Simulation summary

the aqueous cleavage of the Sn-O bond of Sn(CH3)2(OH)-OSn(OH)2CH3 (a cluster model of a tin-oxo resist) by water, 3 further explicit waters, in pure water, hydrolysis / LC-ωPBE-D3(BJ)/SMD//B3LYP-D4 (remark: this method missed its lab check; no saddle was found, so a constrained structure stands in for it; includes the metal's uptake of water; the metal may hold too few waters; forms with a further bridge, which can be much lower, were left out) / Gibbs energy of the transition state relative to the separated reactants (Sn-O breaks, 25 °C): 21.9 kJ/mol
aqueous cleavage, by acid hydrolysis with H3O⁺, of the Hf-O bond of Hf(OH)3-OSi(OH)3 in a cluster model of hafnium silicate, 1 M etchant, +3 explicit H2O, hydrolytic cleavage / PBE0-D3(BJ)/SMD//B3LYP-D4 (remark: this method missed its lab check; includes the metal's uptake of water; the metal may hold too few waters; forms with a further bridge, which can be much lower, were left out) / Gibbs energy of the transition state relative to the separated reactants (Hf-O breaks, 25 °C): 8.2 kJ/mol
Ta–O bond scission in TaO(OH)2-OTaO(OH)2, a molecular model of Ta2O5, via acidic hydrolysis with H3O⁺ in water, 1 M etchant, +6 explicit H2O, hydrolytic cleavage / ωB97M-V/SMD//B3LYP-D4 (remark: this method missed its lab check; includes the metal's uptake of water; the metal may hold too few waters; forms with a further bridge, which can be much lower, were left out) / Gibbs energy of the transition state relative to the separated reactants (Ta-O breaks, 25 °C): -58.3 kJ/mol / Gibbs energy of the product complex relative to the separated reactants (25 °C): -91.9 kJ/mol
oxidation of the Ge–H bond in the Ge cluster model Ge(GeH3)3-H by H2SO5 in aqueous solution, 3 additional explicit water molecules, 1 M preassociated etchant, single-step oxidation / ωB97M-V/SMD//B3LYP-D4 (remark: this method missed its lab check; probably too high, as this functional overestimates saddles with a long O-O bond) / Gibbs energy of the transition state relative to the separated reactants (Ge-O forms, H-O forms, Ge-H breaks and O-O breaks, 25 °C): 114.9 kJ/mol
OH⁻ attack on Si(SiH3)3–Cl (molecular model of silicon after a halogen etch) in water with rupture of the Si–Cl bond, etchant 1 mol dm⁻³, 1 additional explicit solvent water, direct route with no adduct / LC-ωPBE-D3(BJ)/SMD//B3LYP-D4 (remark: this method missed its lab check; no saddle was found, so a constrained structure stands in for it; with so few waters the separated reactants lie too high, so the etchant seems too reactive) / Gibbs energy of the transition state relative to the separated reactants (Si-O forms, Si-Cl breaks and H transfer, 25 °C): 32.1 kJ/mol
Zr(OSiH3)2(OH)-OSiH3 + OH⁻ reaction in water (Zr–O bond breaking, Zr silicate cluster model), 1 M etchant, +3 explicit H2O, hydrolytic cleavage / PBE0-D3(BJ)/SMD//B3LYP-D4 (remark: this method missed its lab check; the vibrations don't confirm a saddle; includes the metal's uptake of water; the metal may hold too few waters; forms with a further bridge, which can be much lower, were left out) / Gibbs energy of the transition state relative to the separated reactants (Zr-O breaks, 25 °C): -3.6 kJ/mol
F⁻-mediated oxidation of the Ge-H linkage of cluster Ge(SiH3)3-H (SiGe model) by H2O2 in H2O, 3 additional explicit water molecules, 1 M preassociated etchant, single-step oxidation / ωB97M-V/SMD//B3LYP-D4 (remark: this method missed its lab check; probably too high, as this functional overestimates saddles with a long O-O bond) / Gibbs energy of the transition state relative to the separated reactants (Ge-O forms, H-O forms, Ge-H breaks, O-O breaks and H transfer, 25 °C): 156.6 kJ/mol